| crystal | case | method | remark | result |
|---|---|---|---|---|
| the gas-phase dissociative electron attachment e⁻ + AsI2 → AsI⁻ + I | - | CCSD(T)//ωB97X-D3(BJ) | not checked against measurements | thermodynamic threshold (T = 0 K) 0.36 eV |
| regular network Hf-O bond near the interface of a-InGaZn4O7 with an a-HfO2 overlayer | 1.7 Å into the amorphous HfO2 from interface 2, total charge 0, reaction: Hf-O + H2 → Hf-H + H-O | RPBE | one path at one site in one model; not checked against measurements | forward reaction barrier 0.30 eV; E_TS − E_FS 0.56 eV; reaction energy -0.27 eV |
| aqueous acid–base equilibrium [Cu(C5H7O2)(H2O)] ⇌ H⁺ + [Cu(C5H7O2)(OH)]⁻ | ligand, in any protonation state: acetylacetonate | ωB97M-V/SMD//B3LYP-D4 with no outer waters and a literature proton hydration energy | this method missed its lab check; the method's mean absolute error on like measurements is 4.1 log units | pKa (25 °C) 11.3; standard molar Gibbs energy of reaction at 25 °C 64.5 kJ/mol |
| gas-phase electron-impact dissociative ionization e + Mo(C6H6)(CO) → Mo(CO)⁺ + C6H6 + 2e | - | ωB97M-V//ωB97X-D3(BJ) | not checked against measurements | thermodynamic threshold (T = 0 K) 8.82 eV |
| Ga2O3 (amorphous) | O atom (bonded to 3 Ga at 1.87 to 1.96 Å), defect-free, melt-quenched sample 3 | LAK on r²SCAN geometries | such values missed their lab check; a learned potential made the glass | nuclear quadrupole coupling constant C_Q of ¹⁷O 4.27 MHz |
| amorphous SiO2 surface with a coverage of 4.1 OH/nm² | etch step (*O)2SiF2 + H2(g) → (*O)SiHF2 + *OH (H2 breaking the Si-O back bond; once the site has reacted with 1 HF), Si center, neighbors before reaction F (1.57 Å), F (1.58 Å), O (1.60 Å) and O (1.61 Å), scission of the 1.61 Å bond, 1.45 nm² cell | transition-state theory on HSE06-D3(BJ)//r²SCAN+rVV10 with a ωB97M-V cluster correction | r2SCAN+rVV10 missed its lab check on barriers; one patch of a glass that a learned potential made; one site of one small amorphous model; the surface is metastable, as it has a lower form | decadic logarithm of the barrier-crossing frequency per vacant site in s⁻¹ from the gas at 1 Torr and 25 °C -38.2; decadic logarithm of the barrier-crossing frequency per vacant site in s⁻¹ from the gas at 1 Torr and 250 °C -20.1; decadic logarithm of the barrier-crossing frequency per vacant site in s⁻¹ from the gas at 1 Torr and 600 °C -10.5 |
| the reaction Ir(acac)2* → Ir(CH3C(O)CC(CH3)O)(acac)* + H* on Ir(111) | acac: acetylacetonate | r²SCAN+rVV10//rev-vdW-DF2 | this method puts whole depositions too far uphill | energy of reaction with all species adsorbed separately -0.83 eV |
| O-precovered Ru(0001) (0.25 ML, hcp sites, 2×2) | C atom (bonded to H, O and 2 C) of intact adsorbed iPrOH, surface coverage 0.99 nm⁻² | PBEsol ΔSCF on r²SCAN+rVV10 geometries | - | C 1s XPS peak position on a Fermi-referenced binding-energy scale calibrated with one measured line 286.38 eV |
| surface reaction TaF5(ads) + AlCl2(ads) → TaF4(ads) + AlCl2F(ads) on Al-terminated Al3Ta(110) | - | optB88-vdW//rev-vdW-DF2 | this method puts whole depositions too far uphill | energy of reaction with all species adsorbed separately -0.86 eV |
| single Mo adatom on uncoated TiN(100) | - | r²SCAN+rVV10 | functionals disagree on its spin | nearest-neighbour distance to N at the saddle point for the most facile hop 2.04 angstrom; height h at the TS of the most favorable hop, above the top atom of the clean surface 1.66 angstrom; Bader charge at the saddle point for the most favorable hop 0.18 e; abs(μ_spin) on the adatom (Hirshfeld, easiest-hop saddle) 1.80 Bohr magnetons |
| fluorine–ruthenium neutral-atom pair in isolation | pair energy minus the sum of the isolated-atom energies, lowest state found | scalar-relativistic ωB97M-V | not checked against measurements | interaction energy at a separation of 0.2 Å 7509.6 eV; interaction energy at a separation of 0.25 Å 4666.1 eV; interaction energy at a separation of 0.3 Å 3035.3 eV; interaction energy at a separation of 0.35 Å 2066.7 eV; interaction energy at a separation of 0.4 Å 1466.2 eV; interaction energy at a separation of 0.45 Å 1071.5 eV |
| Mo(111) with adsorbed C6H6 | - | optB88-vdW//rev-vdW-DF2 | the same calculation in rev-vdW-DF2 missed its lab check on binding energies | ΔG of adsorption at 200 °C and a pressure of 10 Pa, harmonic adsorbate model -0.65 eV; ΔG of adsorption at 300 °C and a pressure of 10 Pa, harmonic adsorbate model -0.40 eV; ΔG of adsorption at 400 °C and a pressure of 10 Pa, harmonic adsorbate model -0.15 eV |